Q: What does ωB97X-D3(BJ) give for gaseous ScH2 (name: scandium dihydride)?
A: The zero-point energy is 0.214 eV.

Q: What does ωB97X-D3(BJ) give for gaseous TaCl3(OiPr)⁺ (singlet, cation of: trichloro(isopropoxo)tantalum)?
A: The zero-point energy is 2.807 eV.

Q: What does ωB97X-D3(BJ) give for gaseous SiCl3(OSiH3)⁺ (doublet, cation of: trichloro(siloxy)silane)?
A: The zero-point energy is 0.940 eV.

Task: estimate the ωB97X-D3(BJ) result for gaseous PCl2⁻ (singlet, anion of: phosphorus dichloride).
Answer: zero-point energy 0.065 eV